DFT results

Formula & Symmetry & Case & Theory & Remark & Result \\
\hline
Sr$_{2}$Au$_{2}$Bi & - & thin film exposing the (110) face, about 14 Å thick, orientation given in the ordered crystal's axes, with barium in place of the outermost strontium & HSE06 hybrid DFT & - & theoretical band gap 0.0 eV \\
Sr2IrCoSi2 & P-4m2 & Fe substituting for Ir, 1 in 4 & DFT (PBEsol) & - & substitution energy 1.0 eV \\
ordered Cs$_{0.6}$Li$_{0.4}$Br & Cm, no. 8 & - & r2SCAN meta-GGA & - & lattice constant a 7.570 Å; lattice constant b 25.33 Å; lattice constant c 4.400 Å \\
MgY6Ru5 & C2/m & Fe substituting for Ru (site 3 of 3), 1 in 10 & r2SCAN meta-GGA & doubtful & substitution energy 1.1 eV \\